Relaxed structures from a DFT study of the reaction Ge2H6(g) + Cl* → GeH3* + GeH3Cl(g) (exchange with a surface group; the two bonds swap partners) at a surface Ge atom on Cl-covered Ge(110)

They can include metastable forms and reference structures, such as a clean host or a free molecule. Learned potentials proposed many of the starting structures, and made any amorphous part.

A slab (Cl12Ge62H18), relaxed in r2SCAN+rVV10 with the first 24 atoms held:
92
Lattice="12.0007 0 0 0 11.3144 0 0 0 30" pbc="T T F"
H 0 0.889 6
H 4 0.889 6
H 8.001 0.889 6
H 2 3.354 6
H 6 3.354 6
H 10.001 3.354 6
H 0 6.546 6
H 4 6.546 6
H 8.001 6.546 6
H 2 9.011 6
H 6 9.011 6
H 10.001 9.011 6
Ge 0 0 7.257
Ge 4 0 7.257
Ge 8.001 0 7.257
Ge 2 4.243 7.257
Ge 6 4.243 7.257
Ge 10.001 4.243 7.257
Ge 0 5.657 7.257
Ge 4 5.657 7.257
Ge 8.001 5.657 7.257
Ge 2 9.9 7.257
Ge 6 9.9 7.257
Ge 10.001 9.9 7.257
Ge 0 1.422 9.219
Ge 4 1.422 9.22
Ge 8.001 1.421 9.22
Ge 0 7.078 9.221
Ge 4 7.08 9.217
Ge 8.001 7.079 9.22
Ge 2 2.832 9.253
Ge 6.001 2.831 9.25
Ge 10 2.832 9.252
Ge 2 8.489 9.251
Ge 6.001 8.49 9.253
Ge 10.001 8.489 9.252
Ge 0 5.653 11.193
Ge 4.001 5.654 11.185
Ge 8.001 5.657 11.192
Ge 0 11.313 11.189
Ge 4 11.311 11.191
Ge 8.002 11.31 11.191
Ge 2.001 4.247 11.265
Ge 6.001 4.248 11.258
Ge 9.999 4.247 11.262
Ge 1.999 9.905 11.259
Ge 6 9.905 11.264
Ge 10.002 9.904 11.262
Ge -0.001 1.437 13.142
Ge 4.001 1.433 13.147
Ge 8.001 1.431 13.146
Ge 0 7.09 13.148
Ge 4 7.094 13.135
Ge 8.001 7.095 13.147
Ge 2.001 2.816 13.276
Ge 6.002 2.812 13.262
Ge 9.999 2.816 13.271
Ge 1.999 8.472 13.265
Ge 6 8.475 13.276
Ge 10.002 8.476 13.273
Ge 0.001 5.648 15.079
Ge 4.003 5.645 15.056
Ge 8.001 5.651 15.075
Ge 0.001 11.311 15.07
Ge 3.998 11.307 15.077
Ge 7.997 11.305 15.078
Ge 2.003 4.318 15.237
Ge 6.003 4.314 15.214
Ge 10 4.316 15.229
Ge 1.998 9.974 15.218
Ge 5.997 9.972 15.239
Ge 10.001 9.978 15.231
Cl 0.022 1.235 16.819
Cl 3.981 1.217 16.835
Cl 8.002 1.219 16.833
Cl 4.021 6.893 16.8
Cl 7.987 6.871 16.835
Cl 11.994 6.869 16.838
Cl 2.021 3.797 17.326
Cl 5.99 3.763 17.292
Cl 9.998 3.768 17.309
Cl 1.996 9.417 17.294
Cl 5.998 9.433 17.323
Cl 10.002 9.427 17.309
H 1.961 6.795 19.331
H 5.935 6.296 19.391
H 3.377 8.693 20.048
H 4.51 4.397 20.099
Ge 4.901 5.837 20.412
Ge 2.966 7.261 20.377
H 2.284 7.259 21.741
H 5.541 5.871 21.797

A slab (Cl12Ge62H18), relaxed in r2SCAN+rVV10 with the first 24 atoms held:
92
Lattice="12.0007 0 0 0 11.3144 0 0 0 30" pbc="T T F"
H 0 0.889 6
H 4 0.889 6
H 8.001 0.889 6
H 2 3.354 6
H 6 3.354 6
H 10.001 3.354 6
H 0 6.546 6
H 4 6.546 6
H 8.001 6.546 6
H 2 9.011 6
H 6 9.011 6
H 10.001 9.011 6
Ge 0 0 7.257
Ge 4 0 7.257
Ge 8.001 0 7.257
Ge 2 4.243 7.257
Ge 6 4.243 7.257
Ge 10.001 4.243 7.257
Ge 0 5.657 7.257
Ge 4 5.657 7.257
Ge 8.001 5.657 7.257
Ge 2 9.9 7.257
Ge 6 9.9 7.257
Ge 10.001 9.9 7.257
Ge 0 1.421 9.22
Ge 4 1.422 9.22
Ge 8.001 1.423 9.219
Ge 0 7.08 9.219
Ge 4.001 7.08 9.217
Ge 8.001 7.079 9.219
Ge 2 2.832 9.251
Ge 6.001 2.832 9.254
Ge 10.002 2.832 9.253
Ge 2 8.49 9.254
Ge 6.001 8.49 9.252
Ge 10 8.49 9.253
Ge 8.001 0 11.189
Ge 0.001 5.657 11.189
Ge 4 5.655 11.185
Ge 8.002 5.654 11.188
Ge 0 11.312 11.191
Ge 4.001 11.313 11.191
Ge 2 4.249 11.258
Ge 6.001 4.248 11.264
Ge 10.003 4.248 11.262
Ge 2 9.907 11.266
Ge 6.002 9.906 11.261
Ge 10 9.906 11.265
Ge 0 1.432 13.146
Ge 4.001 1.435 13.146
Ge 8.003 1.439 13.142
Ge 0 7.097 13.142
Ge 4.001 7.097 13.134
Ge 8.001 7.093 13.14
Ge 2 2.814 13.263
Ge 6 2.817 13.276
Ge 10.004 2.818 13.273
Ge 2.001 8.478 13.278
Ge 6.002 8.475 13.268
Ge 9.999 8.477 13.277
Ge 8.002 0.001 15.073
Ge 0.001 5.655 15.069
Ge 3.997 5.65 15.055
Ge 8.001 5.653 15.069
Ge 0.002 11.309 15.08
Ge 4.004 11.31 15.077
Ge 1.998 4.317 15.214
Ge 5.999 4.323 15.233
Ge 10.002 4.322 15.23
Ge 2.004 9.976 15.244
Ge 6.005 9.979 15.222
Ge 10 9.979 15.238
Cl 4.023 1.227 16.831
Cl 7.985 1.245 16.818
Cl 11.994 1.229 16.831
Cl 0.014 6.891 16.82
Cl 3.983 6.902 16.796
Cl 8.007 6.892 16.818
Cl 2.009 3.768 17.291
Cl 5.985 3.805 17.322
Cl 10.001 3.783 17.312
Cl 2.005 9.44 17.328
Cl 6.004 9.428 17.3
Cl 10 9.439 17.32
H 6.079 6.888 19.349
H 2.104 6.283 19.425
H 3.603 4.406 20.028
H 4.594 8.731 20.074
Ge 3.171 5.818 20.409
Ge 5.054 7.312 20.395
H 2.555 5.772 21.804
H 5.731 7.323 21.762

A slab (Cl12Ge62H18), relaxed in r2SCAN+rVV10 with the first 24 atoms held:
92
Lattice="12.0007 0 0 0 11.3144 0 0 0 30" pbc="T T F"
H 0 0.889 6
H 4 0.889 6
H 8.001 0.889 6
H 2 3.354 6
H 6 3.354 6
H 10.001 3.354 6
H 0 6.546 6
H 4 6.546 6
H 8.001 6.546 6
H 2 9.011 6
H 6 9.011 6
H 10.001 9.011 6
Ge 0 0 7.257
Ge 4 0 7.257
Ge 8.001 0 7.257
Ge 2 4.243 7.257
Ge 6 4.243 7.257
Ge 10.001 4.243 7.257
Ge 0 5.657 7.257
Ge 4 5.657 7.257
Ge 8.001 5.657 7.257
Ge 2 9.9 7.257
Ge 6 9.9 7.257
Ge 10.001 9.9 7.257
Ge 2.001 2.823 9.223
Ge 6.001 2.821 9.218
Ge 10.001 2.821 9.219
Ge 2 8.478 9.219
Ge 6.001 8.478 9.221
Ge 10.001 8.48 9.221
Ge 0.001 1.412 9.252
Ge 4 1.412 9.251
Ge 8.001 1.411 9.252
Ge 0 7.069 9.25
Ge 4 7.068 9.253
Ge 8.001 7.069 9.251
Ge 2.001 4.246 11.199
Ge 6.002 4.247 11.186
Ge 10.001 4.244 11.19
Ge 2.002 9.902 11.189
Ge 6 9.902 11.193
Ge 10.002 9.905 11.193
Ge 0 5.653 11.258
Ge 4.002 5.653 11.263
Ge 8.002 5.654 11.26
Ge 0.003 11.311 11.262
Ge 4.001 11.31 11.258
Ge 8 11.31 11.261
Ge 6 2.808 13.137
Ge 10.002 2.803 13.143
Ge 2.002 8.464 13.142
Ge 10.001 8.471 13.15
Ge 2.002 2.809 13.158
Ge 6.002 8.469 13.151
Ge 0.003 1.424 13.274
Ge 4.001 1.426 13.265
Ge 8 1.426 13.27
Ge -0.001 7.088 13.26
Ge 4.003 7.084 13.274
Ge 8.003 7.087 13.268
Ge 10.002 4.248 15.067
Ge 1.998 4.258 15.087
Ge 6.005 4.252 15.062
Ge 2.005 9.903 15.072
Ge 6.002 9.91 15.083
Ge 10.001 9.913 15.082
Ge 4.005 5.582 15.232
Ge 8.004 5.584 15.219
Ge 11.997 5.59 15.211
Ge 0.006 11.238 15.232
Ge 4.001 11.242 15.22
Ge 8.001 11.246 15.232
Cl 6.024 3.016 16.811
Cl 10.013 3.027 16.827
Cl 2.022 8.671 16.825
Cl 5.987 8.693 16.845
Cl 9.988 8.704 16.849
Cl 1.981 3.078 16.875
Cl 0.024 0.48 17.309
Cl 3.978 0.504 17.291
Cl 8.005 0.476 17.313
Cl 4.024 6.117 17.317
Cl 8.001 6.136 17.297
Cl 11.977 6.154 17.285
H 4.443 2.967 19.302
H 1.671 5.634 19.616
H 2.235 2.012 19.878
Ge 3.35 2.934 20.363
Ge 2.509 5.139 20.788
H 3.661 6.115 21.006
H 3.935 2.341 21.642
H 1.635 5.133 22.038

A slab (Cl11Ge61H15), relaxed in r2SCAN+rVV10 with the first 24 atoms held:
87
Lattice="12.0007 0 0 0 11.3144 0 0 0 30" pbc="T T F"
H 0 0.889 6
H 4 0.889 6
H 8.001 0.889 6
H 2 3.354 6
H 6 3.354 6
H 10.001 3.354 6
H 0 6.546 6
H 4 6.546 6
H 8.001 6.546 6
H 2 9.011 6
H 6 9.011 6
H 10.001 9.011 6
Ge 0 0 7.257
Ge 4 0 7.257
Ge 8.001 0 7.257
Ge 2 4.243 7.257
Ge 6 4.243 7.257
Ge 10.001 4.243 7.257
Ge 0 5.657 7.257
Ge 4 5.657 7.257
Ge 8.001 5.657 7.257
Ge 2 9.9 7.257
Ge 6 9.9 7.257
Ge 10.001 9.9 7.257
Ge 2 2.82 9.218
Ge 6.001 2.82 9.219
Ge 10.001 2.817 9.214
Ge 2.001 8.475 9.213
Ge 5.999 8.476 9.213
Ge 10.001 8.485 9.227
Ge 0.001 1.409 9.254
Ge 4.001 1.41 9.255
Ge 7.999 1.409 9.254
Ge 4 7.066 9.257
Ge 8.002 7.069 9.254
Ge 11.999 7.069 9.254
Ge 2.004 4.245 11.185
Ge 5.996 4.244 11.188
Ge 10.001 4.245 11.177
Ge 2.003 9.898 11.179
Ge 5.998 9.898 11.18
Ge 10 9.913 11.203
Ge 0.009 0 11.271
Ge 7.991 0 11.271
Ge 0 5.65 11.263
Ge 4 5.653 11.271
Ge 8 5.65 11.262
Ge 4.001 11.309 11.269
Ge 10 2.795 13.117
Ge 2.004 8.442 13.116
Ge 5.996 8.441 13.117
Ge 2.022 2.838 13.16
Ge 5.98 2.838 13.164
Ge 10.001 8.463 13.152
Ge 0.019 1.449 13.275
Ge 4.001 1.421 13.289
Ge 7.982 1.446 13.277
Ge 3.999 7.056 13.303
Ge 8.006 7.072 13.28
Ge 11.996 7.072 13.281
Ge 10.001 4.223 15.043
Ge 1.985 9.896 15.027
Ge 6.014 9.892 15.03
Ge 2.09 4.307 15.076
Ge 5.908 4.31 15.08
Ge 10.001 9.912 15.078
Ge 0.012 5.538 15.221
Ge 7.988 5.538 15.221
Ge 4 11.204 15.243
Ge 7.997 11.246 15.223
Ge 0.002 11.251 15.222
Ge 3.998 5.771 15.413
Cl 1.887 8.593 16.745
Cl 6.106 8.589 16.75
Cl 10.001 2.94 16.765
Cl 2.054 2.956 16.76
Cl 5.937 2.969 16.773
Cl 10.006 8.691 16.84
Cl 0.042 0.441 17.316
Cl 4 0.368 17.347
Cl 7.954 0.445 17.315
Cl 8.08 6.068 17.316
Cl 11.94 6.062 17.319
Ge 4.008 6.152 17.861
H 2.781 5.387 18.323
H 5.291 5.472 18.303
H 3.964 7.602 18.271

A slab (Cl12Ge62H18), relaxed in r2SCAN+rVV10 with the first 24 atoms held:
92
Lattice="12.0007 0 0 0 11.3144 0 0 0 30" pbc="T T F"
H 0 0.889 6
H 4 0.889 6
H 8.001 0.889 6
H 2 3.354 6
H 6 3.354 6
H 10.001 3.354 6
H 0 6.546 6
H 4 6.546 6
H 8.001 6.546 6
H 2 9.011 6
H 6 9.011 6
H 10.001 9.011 6
Ge 0 0 7.257
Ge 4 0 7.257
Ge 8.001 0 7.257
Ge 2 4.243 7.257
Ge 6 4.243 7.257
Ge 10.001 4.243 7.257
Ge 0 5.657 7.257
Ge 4 5.657 7.257
Ge 8.001 5.657 7.257
Ge 2 9.9 7.257
Ge 6 9.9 7.257
Ge 10.001 9.9 7.257
Ge 2 2.82 9.219
Ge 6 2.821 9.221
Ge 10.001 2.82 9.22
Ge 2 8.478 9.221
Ge 6.001 8.477 9.219
Ge 10.001 8.479 9.22
Ge 0 1.41 9.253
Ge 4.001 1.411 9.251
Ge 8 1.411 9.253
Ge 0 7.068 9.251
Ge 4 7.067 9.254
Ge 8.001 7.067 9.253
Ge 2 4.245 11.189
Ge 6.002 4.246 11.192
Ge 10.001 4.243 11.193
Ge 2.001 9.903 11.192
Ge 6.001 9.901 11.189
Ge 10 9.904 11.191
Ge 0 5.651 11.258
Ge 4 5.652 11.265
Ge 8.003 5.651 11.262
Ge 0 11.31 11.264
Ge 4.002 11.309 11.258
Ge 7.999 11.31 11.262
Ge 2 2.805 13.142
Ge 6.001 2.81 13.148
Ge 10 2.804 13.149
Ge 2 8.464 13.147
Ge 6.002 8.461 13.142
Ge 10.001 8.467 13.146
Ge 0.001 1.424 13.277
Ge 4.002 1.427 13.264
Ge 7.999 1.424 13.274
Ge -0.001 7.085 13.262
Ge 4 7.082 13.277
Ge 8.003 7.081 13.272
Ge 10.002 4.249 15.077
Ge 1.998 4.254 15.065
Ge 6.002 4.252 15.079
Ge 2.005 9.907 15.076
Ge 6.003 9.902 15.07
Ge 10.004 9.908 15.077
Ge 4 5.582 15.239
Ge 8.003 5.584 15.233
Ge 11.999 5.587 15.214
Ge 0.005 11.24 15.239
Ge 4.006 11.238 15.214
Ge 8.002 11.237 15.23
Cl 1.978 3.025 16.822
Cl 6.007 3.036 16.842
Cl 10.017 3.035 16.842
Cl 2.024 8.691 16.838
Cl 5.982 8.672 16.825
Cl 9.992 8.689 16.838
Cl 0.005 0.469 17.32
Cl 4.003 0.487 17.287
Cl 8.001 0.477 17.309
Cl 0.007 6.149 17.288
Cl 3.984 6.108 17.326
Cl 8.003 6.132 17.313
H 4.1 2.976 19.416
H 0.08 3.749 19.511
H 2.456 1.204 19.939
H 1.734 5.54 19.945
Ge 2.998 2.56 20.383
Ge 1.225 4.182 20.418
H 3.606 2.402 21.772
H 0.686 4.338 21.836

A slab (Cl11Ge61H15), relaxed in r2SCAN+rVV10 with the first 24 atoms held:
87
Lattice="12.0007 0 0 0 11.3144 0 0 0 30" pbc="T T F"
H 0 0.889 6
H 4 0.889 6
H 8.001 0.889 6
H 2 3.354 6
H 6 3.354 6
H 10.001 3.354 6
H 0 6.546 6
H 4 6.546 6
H 8.001 6.546 6
H 2 9.011 6
H 6 9.011 6
H 10.001 9.011 6
Ge 0 0 7.257
Ge 4 0 7.257
Ge 8.001 0 7.257
Ge 2 4.243 7.257
Ge 6 4.243 7.257
Ge 10.001 4.243 7.257
Ge 0 5.657 7.257
Ge 4 5.657 7.257
Ge 8.001 5.657 7.257
Ge 2 9.9 7.257
Ge 6 9.9 7.257
Ge 10.001 9.9 7.257
Ge 3.998 1.422 9.227
Ge 11.998 1.42 9.228
Ge 1.996 2.829 9.235
Ge 6.007 2.824 9.239
Ge 9.995 2.823 9.23
Ge 4.007 7.077 9.232
Ge 8.007 7.08 9.23
Ge 1.995 8.472 9.217
Ge 6.004 8.483 9.228
Ge 8.002 1.398 9.261
Ge 11.992 7.065 9.251
Ge 10.007 8.496 9.252
Ge 0.015 0.021 11.225
Ge 3.992 0 11.208
Ge 1.991 4.245 11.224
Ge 6.013 4.248 11.228
Ge 9.994 4.236 11.215
Ge 3.994 5.636 11.208
Ge 8.01 5.666 11.216
Ge 1.993 9.902 11.183
Ge 5.982 9.894 11.22
Ge 11.993 5.654 11.256
Ge 10.026 9.902 11.271
Ge 7.998 11.288 11.275
Ge 1.965 8.438 13.129
Ge 0.066 1.504 13.173
Ge 3.968 1.48 13.15
Ge 6.004 2.812 13.213
Ge 9.997 2.79 13.185
Ge 3.951 7.042 13.222
Ge 8.013 7.128 13.18
Ge 5.959 8.43 13.181
Ge 7.993 1.399 13.281
Ge 2.043 2.966 13.296
Ge 0.01 6.995 13.317
Ge 10.05 8.469 13.275
Ge 3.742 5.379 15.014
Ge 1.994 9.936 15.016
Ge 0.036 0.032 15.105
Ge 3.968 0.003 15.072
Ge 10.026 4.283 15.089
Ge 5.958 4.365 15.109
Ge 8.021 5.634 15.077
Ge 5.929 9.906 15.102
Ge 0.176 5.413 15.229
Ge 10.042 9.976 15.219
Ge 7.962 11.215 15.25
Ge 1.989 3.769 15.697
H 3.978 6.252 16.684
Cl 2.04 8.812 16.86
Cl 0.266 1.011 17.017
Cl 3.871 0.969 16.999
Cl 9.797 3.224 16.952
Cl 8.106 6.594 17.006
Cl 5.687 8.858 16.996
Cl 6.035 3.465 17.074
Cl 11.957 6.286 17.212
Cl 10.232 9.146 17.19
Cl 7.79 0.633 17.265
Ge 4.163 6.271 18.291
H 5.634 6.089 18.58
H 3.453 7.498 18.812
Cl 3.069 4.553 18.934
